Computed values

N2O adsorbed on Mo(110) precovered with 10.7 CO per nm², 1.12 nm² cell by rev-vdW-DF2 (remark: an adsorbed state may be short-lived) => q_Bader(ads) -1.51 e, adsorption-induced work function shift Δφ 0.04 eV, ω_max of the adsorbate (harmonic) 1136 cm-1
OH adsorbed on Ru/Si-terminated CsCl-type RuSi(110) precovered with 12.3 Si per nm², 0.97 nm² surface supercell by rev-vdW-DF2 => q_Bader(ads) -0.87 e, adsorption-induced work function shift Δφ -0.55 eV, ω_max of the adsorbate (harmonic) 3574 cm-1
CO adsorbed on fluorinated bixbyite In2O3(111) with 10.1 F per nm², associative (non-dissociative) adsorption at 0.56 nm⁻² by r2SCAN+rVV10 (remark: one of several forms of this termination) => total Bader charge summed over the adsorbate atoms, net of nuclear charge 0.08 e, adsorbate-induced shift of the vacuum level -0.20 eV
CO adsorbed on hydroxylated α-Al2O3(1-102), with 4.1 terminal OH and 4.1 bridging OH per nm², coverage 0.82 per nm², intact by r2SCAN+rVV10 => total Bader charge summed over the adsorbate atoms, net of nuclear charge -0.05 e, adsorbate-induced shift of the vacuum level -0.18 eV
trisilylamine adsorbed on bare hexagonal La2O3(0001), associative (non-dissociative) adsorption at 0.83 nm⁻² by r2SCAN+rVV10 => total Bader charge summed over the adsorbate atoms, net of nuclear charge 0.18 e, adsorbate-induced shift of the vacuum level 0.92 eV
SiH3SiH2/Si-terminated Mo3Si(110) with an F precoverage of 14.8 nm⁻², 1.35 nm² surface supercell by rev-vdW-DF2 (remark: the surface itself rearranges; the layer rearranges into a higher form than its reference, and a lower one may exist; the layer has a lower arrangement that the search missed; may include a further rebuilding of the surface) => q_Bader(ads) 0.13 e, adsorption-induced work function shift Δφ -0.91 eV, ω_max of the adsorbate (harmonic) 2213 cm-1
ZnEt2 adsorbed on β-Si3N4(0001) with 6.0 Cl and 6.0 NH per nm², associative (non-dissociative) adsorption at 0.67 nm⁻² by r2SCAN+rVV10 (remark: at best metastable, as a reacted form is lower in r2SCAN+rVV10) => total Bader charge summed over the adsorbate atoms, net of nuclear charge 0.00 e, adsorbate-induced shift of the vacuum level 0.02 eV
cyclo[CCHCHCHCHCH] adsorbed on Si-terminated tetragonal WSi2(112) precovered with 14.5 Si per nm², 1.24 nm² surface supercell by rev-vdW-DF2 (remark: the surface itself rearranges; the layer rearranges into a lower form than its reference; the search may have missed a lower arrangement of the layer) => q_Bader(ads) -0.66 e, adsorption-induced work function shift Δφ -0.49 eV, ω_max of the adsorbate (harmonic) 3100 cm-1
tmm adsorbed on Al-terminated Ni2Al3(10-11), tmm: trimethylenemethane by rev-vdW-DF2 => q_Bader(ads) -1.50 e, work-function difference between the surface with and without the adsorbate, one adsorbate per 1.21 nm² -0.15 eV, ω_max of the adsorbate (harmonic) 3070 cm-1
CoCp(CO)2 adsorbed on Co/Si-terminated CoSi(100) precovered with 6.4 Cl per nm², 1.56 nm² surface supercell by rev-vdW-DF2 (remark: the surface itself rearranges; the layer rearranges into a higher form than its reference, and a lower one may exist) => q_Bader(ads) 0.06 e, adsorption-induced work function shift Δφ -0.93 eV, ω_max of the adsorbate (harmonic) 3161 cm-1
CH3 on Si-terminated CoSi2(111) pre-covered with 3.4 EtCp nm⁻², 1.49 nm² surface supercell by rev-vdW-DF2 (remark: the layer has a lower arrangement that the search missed) => q_Bader(ads) -0.63 e, adsorption-induced work function shift Δφ 0.08 eV, ω_max of the adsorbate (harmonic) 3046 cm-1
Al(CH3)I/D0_23-ZrAl3(110) (Al-terminated) by rev-vdW-DF2 (remark: some starts fell apart, so it may be short-lived) => q_Bader(ads) -0.50 e, work-function difference between the surface with and without the adsorbate, one adsorbate per 1.47 nm² 0.16 eV, ω_max of the adsorbate (harmonic) 3007 cm-1
HCOOH on bare, buckled-dimer Si0.5Ge0.5(100) with p(2×2) periodicity, associative (non-dissociative) adsorption at 0.82 nm⁻² by r2SCAN+rVV10 (remark: one random arrangement of the alloy) => total Bader charge summed over the adsorbate atoms, net of nuclear charge -0.20 e, adsorbate-induced shift of the vacuum level -0.69 eV
SiH3SiH2SiH2/Si-terminated NbSi2(10-12) with an F precoverage of 16.3 nm⁻², 1.53 nm² surface supercell by rev-vdW-DF2 (remark: the surface itself rearranges; the layer has a lower arrangement that the search missed; may include a further rebuilding of the surface) => q_Bader(ads) 0.27 e, adsorption-induced work function shift Δφ -0.50 eV, ω_max of the adsorbate (harmonic) 2215 cm-1
CH3 on the (111) surface of iridium precovered with 2.9 PF3 species per nm², 1.03 nm² surface supercell by rev-vdW-DF2 => q_Bader(ads) -0.10 e, adsorption-induced work function shift Δφ -0.12 eV, ω_max of the adsorbate (harmonic) 3019 cm-1
SiH3(NiPr2) adsorbed on bare rutile SnO2(110), coverage 0.78 per nm², intact by r2SCAN+rVV10 (remark: at best metastable, as a reacted form is lower in r2SCAN+rVV10) => total Bader charge summed over the adsorbate atoms, net of nuclear charge 0.23 e, adsorbate-induced shift of the vacuum level -1.21 eV